First-principles data

tantalum nickel beryllium boride TaNiBe$_2$B$_2$ [Cmmm, orthorhombic] by r2SCAN => net magnetic moment 0.0 μB per atom
K$_2$Si$_2$O$_5$ [R3, rhombohedral] by r2SCAN => net magnetic moment 0.0 μB per atom
La-Au-Bi compound LaAu$_2$Bi [P6$_3$/mmc, hexagonal] by r2SCAN => net magnetic moment 0.0 μB per atom
LuSBr [Pmmn] by r2SCAN+rVV10 => net magnetic moment 0.0 μB per atom